Simulation summary

CdMgSe2 (I-42d, no. 122) / r2SCAN+rVV10 / cv at 298 K 0.318 J g⁻¹ K⁻¹
ε-dititanium nitride (P42/mnm, no. 136), T/K = 300 / DFT (r2SCAN) / cubic anharmonic force as a percentage of the harmonic force at classical thermal displacements 12 / percentage share of four-phonon interactions in the scattering of heat-conducting phonons 3 / percent of lattice heat conduction due to interband phonon tunneling 0.00
Ag2ZnSnTe3S (Cm) / HSE06+SOC / S (undoped, 300 K) -294 uV/K / S (undoped, 600 K) -172 uV/K / S (undoped, 900 K) -115 uV/K
BiRuO4 (C2/c) / DFT (r2SCAN) / rms displacement of Bi along the a axis at 298 K 0.097 Å / rms vibrational amplitude of Bi in the b direction at 298 K 0.069 Å / rms displacement of Bi along c at 298 K 0.083 Å / rms displacement of Ru along the a axis at 298 K 0.058 Å / rms vibrational amplitude of Ru in the b direction at 298 K 0.058 Å / rms displacement of Ru along c at 298 K 0.055 Å
Au3CsS2 (P-3m1, no. 164), T/K = 300 / r2SCAN+rVV10 / κL 0.66 W/(m·K) / isotopically pure κph 0.66 W/(m·K) / lattice thermal conductivity κL for 100 nm grains 0.59 W/(m·K) / thermal diffusivity α (lattice only) 0.47 mm²/s / ρc_v 1.40 MJ/(m³ K) / heat-capacity-weighted relative anharmonic linewidth (% of phonon frequency) 3.0
BCl2O3RbZn2 (R32, no. 155) / DFT (r2SCAN) / vibrational free energy at 50 K 64 meV atom⁻¹ / vibrational free energy at 100 K 60 meV atom⁻¹ / vibrational free energy at 200 K 43 meV atom⁻¹ / vibrational free energy at 298 K 18 meV atom⁻¹ / vibrational free energy at 600 K -97 meV atom⁻¹ / vibrational free energy at 1000 K -303 meV atom⁻¹
InNbNi (F-43m, no. 216) / DFT (r2SCAN) / ⟨ωph⟩ 182 1/cm / Debye temperature from the first moment of the phonon density of states 349 K / maximum phonon gap 0 1/cm / zero-point vibrational energy 33.8 meV atom⁻¹ / cv at 298 K 0.262 J g⁻¹ K⁻¹
CeRbSe2 (R-3m, no. 166) / r2SCAN+rVV10 and HSE06 / ωLO,max 200 1/cm
MnNbVO6 (Cm) / r2SCAN+U / max. phonon frequency 906 1/cm / frequency of the highest longitudinal optical (LO) mode at the Γ point 906 1/cm / ⟨ωph⟩ 376 1/cm / Debye temperature from the first moment of the phonon density of states 721 K / maximum phonon gap 16 1/cm / zero-point vibrational energy 69.9 meV atom⁻¹
Al2Se2SrTe2 (Cccm, no. 66), T/K = 300 / r2SCAN+rVV10 / κL 1.2 W/(m·K) / isotopically pure κph 1.2 W/(m·K) / lattice thermal conductivity κL for 100 nm grains 0.94 W/(m·K) / thermal diffusivity α (lattice only) 0.92 mm²/s / ρc_v 1.28 MJ/(m³ K) / heat-capacity-weighted relative anharmonic linewidth (% of phonon frequency) 2.5
double perovskite Ba2O6SbY / DFT (r2SCAN) / Fröhlich-model mass m* of valence-band holes 1.9 m0 / Fröhlich effective mass for electrons 0.44 m0
F6MnSn2 (C2/c, no. 15) / r2SCAN+U+rVV10 / E_hull 57 meV atom⁻¹ / theoretical density 4.45 g/cm3 / formation energy per atom including spin-orbit coupling -2.534 eV/atom
Ni2O7Sc2 (Fd-3m, no. 227), free carriers (electrons) / r2SCAN+U+SOC (remark: The undoped crystal's own electrons and holes change the coefficient by 10 μV/K or more up to 10¹⁹ per cm³ at 900 K, and the second set's often at heavier doping and lower temperature too. Those values hang on the gap, and on giving electrons and holes the same relaxation time. HSE06 gives these bands a gap of 1.99 eV) / Seebeck coefficient S at T = 900 K and doping concentration 1e+18 cm⁻³ -402 uV/K / Seebeck coefficient S at T = 900 K and doping concentration 1e+19 cm⁻³ -493 uV/K / Seebeck coefficient S at T = 900 K and doping concentration 1e+20 cm⁻³ -308 uV/K / Seebeck coefficient S at T = 900 K and doping concentration 1e+21 cm⁻³ -135 uV/K
FO3SeY (P21/c, no. 14) / DFT (r2SCAN) / one-dimensional rms displacement of Y atoms at 298 K 0.074 Å / one-dimensional rms displacement of Se atoms at 298 K 0.076 Å / one-dimensional rms displacement of O atoms at 298 K 0.099 Å / one-dimensional rms displacement of F atoms at 298 K 0.108 Å
NiPS4 (P-1, no. 2) / r2SCAN+rVV10 / vibrational free energy at 50 K 49 meV atom⁻¹ / vibrational free energy at 100 K 45 meV atom⁻¹ / vibrational free energy at 200 K 28 meV atom⁻¹ / vibrational free energy at 298 K 3 meV atom⁻¹ / vibrational free energy at 600 K -114 meV atom⁻¹ / vibrational free energy at 1000 K -326 meV atom⁻¹
Cr5MgS8 (I-4m2, no. 119), T/K = 300 / DFT (r2SCAN) / κL 12 W/(m·K) / isotopically pure κph 12 W/(m·K) / lattice thermal conductivity κL for 100 nm grains 5.8 W/(m·K) / thermal diffusivity α (lattice only) 6.0 mm²/s / ρc_v 1.97 MJ/(m³ K) / heat-capacity-weighted relative anharmonic linewidth (% of phonon frequency) 0.62
Mn4RhS8 (C2/m, no. 12) / DFT (r2SCAN) / vibrational free energy at 50 K 42 meV atom⁻¹ / vibrational free energy at 100 K 40 meV atom⁻¹ / vibrational free energy at 200 K 27 meV atom⁻¹ / vibrational free energy at 298 K 5 meV atom⁻¹ / vibrational free energy at 600 K -105 meV atom⁻¹ / vibrational free energy at 1000 K -310 meV atom⁻¹
Ba3Ga4O9 (P-1, no. 2), free carriers (electrons) / HSE06+SOC / Seebeck coefficient S at T = 300 K and doping concentration 1e+18 cm⁻³ -371 uV/K / Seebeck coefficient S at T = 300 K and doping concentration 1e+19 cm⁻³ -184 uV/K / Seebeck coefficient S at T = 300 K and doping concentration 1e+20 cm⁻³ -54 uV/K
niobium tetrabromide (C2/m, no. 12), T/K = 300 / r2SCAN+rVV10 / median mean free path of heat-carrying phonons 13 nm / median vg of heat-carrying phonons 1.7 km/s / median τ of heat-carrying phonons 7.8 ps
K2Mg(SO4)2·6H2O (P21/c, no. 14) / hybrid DFT (HSE06) / high-frequency relative permittivity 2.13 / refractive index 1.46 / Δn 0.016 / electronic zero-frequency reflectivity R(0) 0.035 / electronic polarizability volume 21.2 Å³ per formula unit; vs experimental value: refractive index = 1.4629 (picromerite, at 589 nm, anisotropic crystal), size of the birefringence = 0.015 (picromerite)
CaGe3Ir (I4mm, no. 107) / DFT (r2SCAN) / superconducting transition temperature for μ* = 0.10 1.5 K / superconducting transition temperature for μ* = 0.16 0.44 K
AgK2P (Cmcm, no. 63), holes / r2SCAN+SOC (remark: The undoped crystal's own electrons and holes change the coefficient by 10 μV/K or more up to 10¹⁸ per cm³ at 900 K, and the second set's often at heavier doping and lower temperature too. Those values hang on the gap, and on giving electrons and holes the same relaxation time. r2SCAN usually makes a gap too narrow. HSE06 gives these bands a gap of 1.83 eV) / Seebeck coefficient S at T = 300 K and doping concentration 1e+18 cm⁻³ 677 uV/K / Seebeck coefficient S at T = 300 K and doping concentration 1e+19 cm⁻³ 480 uV/K / Seebeck coefficient S at T = 300 K and doping concentration 1e+20 cm⁻³ 292 uV/K / Seebeck coefficient S at T = 300 K and doping concentration 1e+21 cm⁻³ 133 uV/K
manganese metasilicate clinopyroxene / r2SCAN+U and HSE06 / position of the strongest infrared absorption band 916 1/cm / integrated intensity of the strongest infrared absorption band 602 km/mol / combined IR intensity of all vibrational modes 3596 km/mol / ωLO,max 1105 1/cm
ilmenite-type CuO3V (R-3, no. 148) / r2SCAN+SOC (remark: The undoped crystal's own electrons and holes change the coefficient by 10 μV/K or more up to 10¹⁹ per cm³ at 600 K and up to 10²⁰ at 900 K, and the second set's often at heavier doping and lower temperature too. Those values, of which some even have their sign reversed, hang on the gap, and on giving electrons and holes the same relaxation time. r2SCAN usually makes a gap too narrow. HSE06 gives these bands a gap of 1.43 eV) / S (undoped, 600 K) -160 uV/K / S (undoped, 900 K) -106 uV/K